Within DFT-PBEsol, substitutional Si on the N site (Si<sub>N</sub>) in N<sub>2</sub>NaTa [I-42d] (1 in 16) is found to have a theoretical widest gap near the Fermi level of 0.868 eV and a theoretical gap between filled and empty levels of 0.340 eV.
Measurements on As2FeLiO7 (C2) find an ordered moment of 4.28 μB (for Fe, incommensurate spiral structure, neutron powder diffraction). As<sub>2</sub>FeLiO<sub>7</sub> [C2] was studied in hybrid DFT (HSE06), where its theoretical widest gap near the Fermi level equals 3.650 eV, its theoretical gap between filled and empty levels equals 3.650 eV and its largest spin moment on one atom equals 4.262 μB.